Calculated properties

Within r²SCAN on HSE06 geometries, a pair made of substitutional magnesium on the hafnium site and the oxygen vacancy in HfO2 (space group Pca21) (charge -1, spin 1/2, on the O site with 3 Hf at a mean 2.10 Å, about C1 symmetry, nucleus: O with 2 Hf at 2.00 to 2.08 Å and 1 Mg at 2.12 Å, 3.18 Å from the atom with the most spin) (remark: the electron may be partly the host's own; in a test radical the isotropic part was over 25% off the all-electron value) is found to have an isotropic ¹⁷O hyperfine coupling a of -24.6 MHz and an axial ¹⁷O hyperfine coupling b (A∥ = a + 2b) of -3.47 MHz.
A pair made of substitutional chlorine on the oxygen site and substitutional niobium on the zirconium site in monoclinic ZrO2 (charge +1, spin 1/2, on the O site with 3 Zr at a mean 2.09 Å, about C1 symmetry, nucleus: O with 2 Zr at 2.08 to 2.10 Å and 1 Nb at 2.11 Å, 2.11 Å from the atom with the most spin) was studied in r²SCAN on HSE06 geometries (remark: in a test radical the isotropic part was over 25% off the all-electron value), where its isotropic ¹⁷O hyperfine coupling a equals -2.68 MHz and its axial ¹⁷O hyperfine coupling b (A∥ = a + 2b) equals -4.82 MHz.
A pair made of substitutional calcium on the aluminum site and an interstitial copper atom in alpha-Al2O3 (space group R-3c) (charge +1, spin 1/2, about C1 symmetry, nucleus: O with 1 Cu at 1.86 Å, 3 Al at 1.87 to 2.08 Å and 1 Ca at 2.31 Å, 1.86 Å from the atom with the most spin) was studied in HSE06 hybrid DFT, where its isotropic ¹⁷O hyperfine coupling a equals -37.6 MHz, its axial ¹⁷O hyperfine coupling b (A∥ = a + 2b) equals -19.6 MHz, its quadrupole coupling eQVzz/h of ¹⁷O equals -2.85 MHz, its field-gradient asymmetry η equals 0.52, its net spin on the atom (in its Voronoi cell) equals 0.105 electrons and its net s spin on the atom (in its PAW sphere) equals 0.005 electrons.
Within DD-PBE0 on HSE06 geometries, a pair made of substitutional nitrogen on the oxygen site and substitutional yttrium on the zirconium site in ordered Hf0.5Zr0.5O2 (space group Pc) (polar orthorhombic phase, Hf and Zr in alternate (001) planes, charge +3, spin 1/2, on the O site with 1 Hf and 2 Zr at a mean 2.11 Å, about C1 symmetry, nucleus: O with 2 Hf at 2.13 to 2.23 Å and 2 Zr at 2.15 to 2.36 Å, 2.54 Å from the atom with the most spin) is found to have an isotropic ¹⁷O hyperfine coupling a of -5.07 MHz, an axial ¹⁷O hyperfine coupling b (A∥ = a + 2b) of -3.17 MHz, a quadrupole coupling eQVzz/h of ¹⁷O of -1.21 MHz and a net spin on the atom (in its Voronoi cell) of 0.018 electrons.